First-principles data

Ca5Pd2Ge (calcium palladium germanide) (space group I4/mcm) | DFT (r2SCAN) (remark: the magnetic order is undecided) | maximum magnetic moment on an individual atom: 0.05 μB | μ0M: 0.03 T | absolute value of the spin polarization at EF: 22 %
W3C2 (space group P63/mmc) | DFT (r2SCAN) | mean atomic volume: 12 Å³ per atom
Na2PtCuAl4Ge2 (space group I4/mmm) | DFT-PBEsol | mean atomic volume: 18 Å³ per atom
TiTaO4 (titanium tantalum oxide) (space group P2_1) | SCAN (remark: the magnetic order is undecided) | net magnetization: 0.2 μB per atom
RhPt5Ge2 (rhodium platinum germanide) (space group P2_1/m) | DFT (r2SCAN) | ΔEf: -0.3 eV per atom
MnCoSi4 (manganese cobalt silicide) (space group P4/mmm) | DFT (r2SCAN) | ΔEf: -0.2 eV per atom
Zr-Co-Al compound Zr12Co15Al32 (space group R3m) | DFT (r2SCAN) | maximum magnetic moment on an individual atom: 1.74 μB | μ0M: 0.18 T | absolute value of the spin polarization at EF: 34 %
AgCdSCl (space group P-4m2), (001) surface | HSE06, as a correction to r²SCAN+rVV10 | HSE06 ionization potential of the most stable surface: 6.94 eV | HSE06 electron affinity: 5.55 eV
In2O(NH)(OH)Cl (space group P2_1) | HSE06+D3 | ΔEf: -1.0 eV per atom
Li-Ca-Co-Al compound Li7CaCo10Al12 (space group Amm2) | DFT (r2SCAN) | mean atomic volume: 15 Å³ per atom
B2TeF6 (space group P3_1) | hybrid DFT (HSE06) | computed direct gap Eg^dir: 2.79 eV
MgPdTeO6 (space group P-31c) | DD-RSH-CAM with spin-orbit coupling | computed band gap Eg: 4.8 eV
ordered Sr0.25Ca0.75Se (space group Pm-3m) | an optimally tuned hybrid (PBE-based, with a spin-orbit correction) | computed Eg^dir − Eg (optimally tuned hybrid): 0.00 eV
W4Mo3Sb4S14 (space group P-3) | DFT (r2SCAN) | density: 5.60 g/cm³ | signed distance to the hull of all other phases (positive above): 11 meV per atom | cohesive energy (E_coh): 4.77 eV per atom
Th2C (thorium carbide) (space group P-3m1), (01-11) surface | DFT (r2SCAN) | γ_surf: 1.1 J m⁻²
Th-Rh-Cu compound Th2RhCu2 (space group Cmcm), (010) surface | RPBE (remark: on (010), next to Rh and Th) | DFT-RPBE N2 dissociation barrier starting from the gas-phase molecule: 0.74 eV | RPBE activation energy for N2* dissociation: 0.98 eV | RPBE transition-state energy for N2 dissociation: 0.74 eV | DFT-RPBE energy of side-by-side N2 dissociation products: -1.14 eV
Zr16Si4C5N15 (space group P3m1), (01-12) surface | DFT (r2SCAN) | γ_surf: 2.3 J m⁻²
Ba6Ga10Al2O23(O2) (space group C2) | DFT (r2SCAN) | ΔEf: -2.5 eV per atom
W(AsO3)(AsO4) (space group P3) | r²SCAN+U (remark: the crystal is unstable) | decomposition energy per O2 released: 1.52 eV per molecule
Ag2WTe4 (space group I-42m) | DFT (r2SCAN) | net magnetization: 0.0 μB per atom
Y2Si2O7 (space group C2/m) | r²SCAN+rVV10 | shear modulus G: 52 GPa | elastic modulus (E): 137 GPa; vs experiment: Y2Si2O7 (γ, P21/c): shear modulus 61 GPa (ceramic), Young's modulus 155 GPa (ceramic)
Ca-Ag-Al compound Ca3Ag2Al7 (space group R-3m), (11-26) surface | DFT (r2SCAN) | work function Φ: 3.6 eV
YPS4 (space group I4_1/acd) | hybrid DFT (HSE06) | computed direct gap Eg^dir: 3.26 eV | computed Eg (with SOC): 3.23 eV
SbTe3 (space group P-3m1), (10-11) surface | r²SCAN+rVV10 | γ_surf: 0.3 J m⁻²
Rh2(SO4)3 (space group R-3) | hybrid DFT (HSE06) | computed direct gap Eg^dir: 3.66 eV
BaHf(BO3)2 (space group R-3) | DFT (r2SCAN) | density: 5.54 g/cm³ | signed distance to the hull of all other phases (positive above): -37 meV per atom | cohesive energy (E_coh): 6.98 eV per atom
Y2Si3O9 (space group P63/mcm) | hybrid DFT (HSE06) | HSE06 Fermi surface complexity factor for electrons: 1 | me* (HSE06, lightest direction): 0.57 m0 | HSE06 electron effective mass along the heaviest direction: 0.59 m0 | smallest HSE06 direct gap between the first and second conduction bands near the band edge: 0.44 eV | assured electron complexity factor (HSE06): 1 | assured electron density-of-states effective mass (HSE06): 0.57 m0
Ag3ReO4Te (space group P2_12_12_1) | DFT (r2SCAN) | ΔEf: -0.9 eV per atom
Cs2AgH2I2F3 (space group C2), (110) surface | r²SCAN+rVV10 | γ_surf: 0.2 J m⁻²
Ni3Ga2Al (space group P-3m1), (01-12) surface, no spin | DFT (r2SCAN) | γ_surf: 1.4 J m⁻²
Ni2Pd6CuAu3Al6 (space group Cm) | DFT (r2SCAN) | bulk modulus: 166 GPa
Ge4SiS6 (space group Cc) | r²SCAN+rVV10 | net magnetization: 0.0 μB per atom